DFT results

Compound & Space group & System & Functional & net Bader charge on N in the ground state [e] & Bader charge difference Δq of N (defective minus pristine crystal) [e] \\
\hline
β-Si$_{3}$N$_{4}$ & #176 & substitutional Sb impurity at the Si site (Sb$_{Si}$), charge +1, atom: N with 2 Si at 1.73 to 1.74 Å and 1 Sb at 1.93 Å, 1.9 Å from the defect & r²SCAN & -2.01 & 0.30 \\